First-principles data

Task: estimate the HSE result for a-HfO2/a-In3GaZn2O8 interface with a nearby oxygen vacancy (a-HfO2 side, 0.1 Å from interface 2, local coordination 2 Hf + 1 Zn) (remark: one site in one model; shallow levels aren't counted; a nearby site is lower; a lower state of another sort isn't counted; a lower structure may be missing).
Answer: stable charge across the gap of amorphous In3GaZn2O8 2 e

Task: estimate the TASK result for a-Al2O3/a-In3GaZn2O8 interface with a nearby oxygen vacancy (distance to interface 2 = 4.2 Å, in a-In3GaZn2O8, In coordination number 3) (remark: one site in one model; shallow levels aren't counted; the defect moves or rebonds away from this site; a lower structure may be missing).
Answer: stable charge across the gap of amorphous In3GaZn2O8 2 e